Relaxed structures from a DFT study of these cases:
- (cyclopentadienyl)tris(dimethylamido)hafnium adsorbed on bare Cu(100)
- the reaction HfCp(NMe2)3 → Hf(C5H5)(NMe2)2* + NMe2* (HfCp(NMe2)3 = (cyclopentadienyl)tris(dimethylamido)hafnium) on bare Cu(100)
- the reaction HfCp(NMe2)3 → Hf(NMe2)3* + C5H5* (HfCp(NMe2)3 = (cyclopentadienyl)tris(dimethylamido)hafnium) on bare Cu(100)
- the reaction HfCp(NMe2)3 → C11H22HfN3* + H* (by C-H scission; HfCp(NMe2)3 = (cyclopentadienyl)tris(dimethylamido)hafnium) on bare Cu(100)

They can include metastable forms and reference structures, such as a clean host or a free molecule. Learned potentials proposed many of the starting structures, and made any amorphous part.

A slab (C11Cu64H23HfN3), relaxed in r2SCAN+rVV10 with the first 32 atoms held:
102
Lattice="10.07 0 0 0 10.07 0 0 0 27.5" pbc="T T F"
Cu 1.259 1.259 6
Cu 3.776 1.259 6
Cu 6.294 1.259 6
Cu 8.811 1.259 6
Cu 1.259 3.776 6
Cu 3.776 3.776 6
Cu 6.294 3.776 6
Cu 8.811 3.776 6
Cu 1.259 6.294 6
Cu 3.776 6.294 6
Cu 6.294 6.294 6
Cu 8.811 6.294 6
Cu 1.259 8.811 6
Cu 3.776 8.811 6
Cu 6.294 8.811 6
Cu 8.811 8.811 6
Cu 0 0 7.78
Cu 2.518 0 7.78
Cu 5.035 0 7.78
Cu 7.552 0 7.78
Cu 0 2.518 7.78
Cu 2.518 2.518 7.78
Cu 5.035 2.518 7.78
Cu 7.552 2.518 7.78
Cu 0 5.035 7.78
Cu 2.518 5.035 7.78
Cu 5.035 5.035 7.78
Cu 7.552 5.035 7.78
Cu 0 7.552 7.78
Cu 2.518 7.552 7.78
Cu 5.035 7.552 7.78
Cu 7.552 7.552 7.78
Cu 8.811 1.269 9.499
Cu 8.809 6.283 9.527
Cu 8.823 8.831 9.536
Cu 1.259 1.238 9.552
Cu 3.792 1.239 9.553
Cu 6.284 1.264 9.562
Cu 1.228 3.747 9.56
Cu 3.792 3.803 9.574
Cu 6.274 3.804 9.612
Cu 8.792 3.766 9.551
Cu 1.289 6.298 9.572
Cu 6.234 6.307 9.621
Cu 1.301 8.79 9.613
Cu 3.796 8.766 9.639
Cu 6.285 8.836 9.601
Cu 3.791 6.323 9.685
Cu 7.623 7.543 11.226
Cu 10.061 7.552 11.234
Cu 2.515 0.001 11.283
Cu 7.598 0.044 11.294
Cu 10.066 0.019 11.314
Cu 2.504 2.478 11.258
Cu 5.033 2.546 11.269
Cu 7.566 2.516 11.323
Cu 10.055 2.503 11.34
Cu 2.456 4.945 11.262
Cu 7.553 5.046 11.272
Cu 10.029 5.026 11.254
Cu 5.04 0.092 11.423
Cu 5.124 7.604 11.513
Cu 4.927 5.098 11.586
Cu 2.538 7.42 11.582
H 8.822 1.257 11.99
H 7.406 9.08 13.228
C 4.868 9.573 13.324
H 0.383 6.092 13.364
N 5.484 8.254 13.486
H 0.43 8.538 13.485
H 4.626 2.749 13.565
H 6.731 3.761 13.566
H 3.799 9.524 13.565
H 3.142 3.676 13.714
N 4.918 4.841 13.717
N 2.116 7.28 13.695
H 1.811 5.173 13.804
H 6.938 5.484 13.853
H 7.399 7.434 13.876
C 6.868 8.388 13.905
H 1.906 9.384 13.941
H 5.336 0.233 13.997
C 1.284 6.112 14.002
C 4.176 3.627 14.061
C 6.316 4.623 14.111
C 1.347 8.459 14.093
Hf 4.155 6.81 14.186
H 6.937 8.814 14.915
H 4.185 3.432 15.144
H 0.955 6.126 15.051
H 1.036 8.395 15.145
H 6.416 4.42 15.187
H 5.144 9.06 16.174
H 6.553 6.764 16.26
C 5.481 6.859 16.338
C 4.743 8.067 16.302
C 3.379 7.749 16.437
C 4.564 5.801 16.513
H 2.571 8.462 16.459
H 4.814 4.757 16.601
C 3.264 6.342 16.563
H 2.353 5.782 16.703

A slab (C11Cu64H23HfN3), relaxed in r2SCAN+rVV10 with the first 32 atoms held:
102
Lattice="10.07 0 0 0 10.07 0 0 0 27.5" pbc="T T F"
Cu 1.259 1.259 6
Cu 3.776 1.259 6
Cu 6.294 1.259 6
Cu 8.811 1.259 6
Cu 1.259 3.776 6
Cu 3.776 3.776 6
Cu 6.294 3.776 6
Cu 8.811 3.776 6
Cu 1.259 6.294 6
Cu 3.776 6.294 6
Cu 6.294 6.294 6
Cu 8.811 6.294 6
Cu 1.259 8.811 6
Cu 3.776 8.811 6
Cu 6.294 8.811 6
Cu 8.811 8.811 6
Cu 0 0 7.78
Cu 2.518 0 7.78
Cu 5.035 0 7.78
Cu 7.552 0 7.78
Cu 0 2.518 7.78
Cu 2.518 2.518 7.78
Cu 5.035 2.518 7.78
Cu 7.552 2.518 7.78
Cu 0 5.035 7.78
Cu 2.518 5.035 7.78
Cu 5.035 5.035 7.78
Cu 7.552 5.035 7.78
Cu 0 7.552 7.78
Cu 2.518 7.552 7.78
Cu 5.035 7.552 7.78
Cu 7.552 7.552 7.78
Cu 8.832 1.29 9.546
Cu 6.282 6.283 9.542
Cu 8.824 8.825 9.538
Cu 3.794 1.236 9.629
Cu 1.314 1.272 9.592
Cu 6.276 1.251 9.595
Cu 3.757 3.718 9.594
Cu 6.26 3.743 9.581
Cu 1.25 3.783 9.596
Cu 8.819 3.823 9.583
Cu 1.22 6.281 9.582
Cu 3.749 6.265 9.552
Cu 8.81 6.298 9.586
Cu 1.295 8.843 9.578
Cu 3.79 8.825 9.591
Cu 6.289 8.82 9.553
Cu 7.635 0.001 11.264
Cu 0.019 0.065 11.282
Cu 7.6 2.53 11.276
Cu 0.014 2.569 11.314
Cu 2.472 4.988 11.33
Cu 4.978 5.02 11.291
Cu 7.46 5.036 11.274
Cu 2.509 7.49 11.267
Cu 5.037 7.479 11.264
Cu 7.541 7.57 11.262
Cu 0 7.656 11.269
Cu 5.046 2.52 11.425
Cu 2.527 10.025 11.434
Cu 5.145 9.974 11.399
Cu 2.488 2.509 11.479
Cu 9.989 5.14 11.484
C 5.389 0.916 13.496
C 4.438 1.978 13.521
C 4.692 9.749 13.488
C 3.289 10.035 13.509
H 0.247 0.607 13.619
H 6.46 1.036 13.597
C 3.138 1.38 13.557
H 7.7 5.911 13.567
Hf 1.063 3.862 13.654
N 9.761 5.438 13.692
H 3.176 6.102 13.68
H 9.516 7.543 13.672
H 5.133 8.776 13.663
H 4.642 3.008 13.783
H 8.06 4.191 13.841
H 1.122 6.987 13.824
H 2.521 9.32 13.783
H 2.255 1.812 14.014
C 8.374 5.209 14.089
C 0.095 6.773 14.125
H 4.495 5.326 14.544
H 8.853 0.787 14.589
C 9.936 0.983 14.576
C 3.433 5.613 14.626
N 0.154 2.391 14.718
N 2.589 4.459 14.87
H 8.24 5.371 15.168
H 0.018 6.87 15.218
H 0.322 0.397 15.389
H 3.351 6.354 15.437
C 9.729 2.903 15.987
H 8.636 2.82 16.058
H 4.022 3.508 16.097
C 2.966 3.814 16.115
H 9.99 3.962 16.116
H 2.37 2.918 16.289
H 0.096 2.36 16.837
H 2.837 4.489 16.973
